Calculated properties

| Crystal | Space group | System | Method | Remark | Result |
|---|---|---|---|---|---|
| cobalt–CH3C(O)CC(CH3)O fragment on the Co/Si-terminated CoSi2(110) surface | - | - | r2SCAN+rVV10//rev-vdW-DF2 | the same calculation in rev-vdW-DF2 missed its lab check | formation energy (against Co(s), CH4(g), H2O(g) and H2(g)) 3.99 eV |
| an intermediate of the gas-phase ligand exchange Ir(acac)(cod) + Al(CH3)3 → Ir(CH3)(cod) + Al(acac)(CH3)2 | - | singlet, with both the old and the new bonds; acac: acetylacetonate, cod: 1,5-cyclooctadiene | ωB97X-D3(BJ) | - | Ir-O distance (bond that the reaction breaks) 2.07 Å; Ir-O Mayer bond order (bond that the reaction breaks) 0.35; Al-C distance (bond that the reaction breaks) 2.44 Å; Al-C Mayer bond order (bond that the reaction breaks) 0.33; Ir-C distance (bond that the reaction forms) 2.11 Å; Ir-C Mayer bond order (bond that the reaction forms) 0.80 |
| bare monoclinic HfO2(-111) | - | N atom (in C8H24N4Ta; bonded to 2 C and Ta; N-C 1.45 to 1.46 Å, N-Ta 2.02 Å) of the adsorbed product of the step Ta(NMe2)5 → Ta(NMe2)4* + NMe2*, coverage 0.76 per nm² | r2SCAN on r2SCAN+rVV10 geometries | the product may have lower forms | Bader charge of N (ground state) -1.25 e; Bader charge of N (with the core hole, counting its charge) -1.19 e; adsorbate's gain of Bader electrons with the core hole (which overstates the charge transfer) 0.24 |
| alpha-quartz SiO2 | P3221 | Ge on Si's site next to interstitial K, charge 0, spin 1/2, about C1 symmetry, nucleus: O with 1 Si at 1.60 Å, 1 Ge at 1.86 Å and 1 K at 2.46 Å, 1.86 Å from the atom with the most spin | PBEsol on HSE06 geometries | this charge is never the stable one | isotropic ¹⁷O hyperfine coupling a -56.3 MHz; axial ¹⁷O hyperfine coupling b (A∥ = a + 2b) -6.93 MHz; quadrupole coupling eQVzz/h of ¹⁷O -6.00 MHz; net spin on the atom (in its Voronoi cell) 0.049 electrons |
| gas-phase oxidative-addition pathway from RuCl2(CO)2 + CH3CH2I to Ru(C2H5)Cl2I(CO)2 | - | - | PW6B95-D3(BJ)//ωB97X-D3(BJ) | the same calculation in ωB97M-V missed its lab check on activation energies; backside and radical paths weren't searched | activation enthalpy at 298 K (from separated reactants, singlet path) 27.1 kJ/mol |
| polar orthorhombic (Pca21) Hf0.5Zr0.5O2 with Ga on 3.12% of the cation sites, Sc on 3.12% of the cation sites and compensating vacancies on 1.56% of the O sites | - | stress-free, one quasi-random Hf15Zr15GaScO63 cell | HSE06 | not checked against measurements | Hill bulk modulus 206 GPa; Hill shear modulus 102 GPa |
| hydroxylated anatase TiO2(001), with 4.7 terminal OH per nm² | - | Br atom (in Br3Ti; bonded to Ti; accepting an H bond from O) of the adsorbed product of the step O-H* + TiBr4 → O-TiBr3* + HBr, coverage 0.78 per nm² | HSE06 ΔSCF on r2SCAN+rVV10 geometries | not checked against measurements; the real surface's full reconstruction is left out; the product may have lower forms | core-level Br 3d5/2 binding-energy shift (relative to Br bonded to Ti in gaseous TiBr4) -1.42 eV |
| the gas-phase abstraction Ru(acac)2(CO)2 + OH → Ru(CH3C(O)CHC(CH2)O)(acac)(CO)2 + H2O | - | acac: acetylacetonate | PBE0-D3(BJ)//ωB97X-D3(BJ) | the same calculation in ωB97M-V missed its lab check on transition metals' reaction enthalpies | reaction enthalpy at 298 K -97.6 kJ/mol |